We ran GGA-PBEsol on Ga1 In4 Sb5 in Imm2 (sheared by +3.6% between the [010] and [100] axes) and found that its energy relative to the unstrained cell is 1.926 meV/atom and its shear stress is 0.530 GPa.